Calculated properties

crystal & symmetry & case & method & remark & result \\
\hline
A15 Zr$_3$Au & Pm$\bar{3}$n & (100) slab & DFT (r2SCAN) & - & surface energy 1.87 J/m2 \\
dicopper selenide & Pnnm & - & r2SCAN+rVV10 & - & magnetic moment 0.00 μB/atom \\
Cu2V6O15 & P-1 & - & DFT (r2SCAN) & the magnetic order is undecided & magnetic moment 0.03 μB/atom \\
Ba$_3$Ge$_2$S$_2$ & P2/c & (11$\bar{1}$) slab & DFT (r2SCAN) & - & surface energy 0.41 J/m2 \\
CsAl2SbTe2 & P42/mmc & (001) surface & r2SCAN+rVV10 & - & semilocal ionisation energy 1.73 eV; semilocal electron affinity 0.40 eV \\
MgCdSn2As4 & I-4 & (103) surface & r2SCAN+rVV10 & - & surface energy 0.81 J/m2 \\
MoIr$_2$ & C2/c & - & DFT (r2SCAN) & - & density 18.35 g/cm³; energy above competing phases 6 meV/atom; cohesive energy 6.98 eV/atom; states at Fermi level 0.53 per eV per atom \\
CuNbMo$_2$Se$_6$ & P2/m & - & r2SCAN+rVV10 & - & theoretical band gap 0.42 eV \\
GdGa$_2$ & P6/mmm & (10$\bar{1}$1) slab & DFT (r2SCAN) & - & work function 3.96 eV \\
HfNiCu$_2$ & Pmmn & - & DFT (r2SCAN) & - & spin polarisation of the current, negative for the minority spin 0.00 %; lowest plasma frequency of any direction 3.43 eV; highest plasma frequency of any direction 5.05 eV; resistivity times mean free path 14.3 10⁻¹⁶ Ω m²; resistivity times mean free path, along the best axis 9.6 10⁻¹⁶ Ω m²; resistivity times mean free path, along the worst axis 19.8 10⁻¹⁶ Ω m² \\
Ra6Pt2Se & C2/m & - & DFT (r2SCAN) & - & bulk modulus 14 GPa \\
Ca$_5$O$_4$S & R$\bar{3}$m & - & DFT (r2SCAN) & - & density 3.20 g/cm³; energy above competing phases 95 meV/atom; cohesive energy 5.45 eV/atom \\
Pt$_5$Ag$_{10}$Sn & R$\bar{3}$m & - & DFT (r2SCAN) & - & volume 16.7 Å³/atom \\
LiReN$_2$ & P6$_3$/mmc & - & hybrid DFT (HSE06) & - & theoretical least direct gap 2.93 eV; theoretical band gap with spin-orbit coupling 0.79 eV \\
α-selenium nitride & - & (11$\bar{2}$) slab & r2SCAN+rVV10 & - & surface energy 0.22 J/m2 \\
CsNaBa$_2$Hg$_2$Se$_2$S$_2$F$_2$ & C2/m & (010) slab & r2SCAN+rVV10 & may be polar & surface energy 0.83 J/m2 \\